Simulation summary

[r²SCAN] Zr2N2Te in P63/mmc, As_Te, 1 in 6: N(E) within ~0.4 eV of E_F = 0.108 states/eV per atom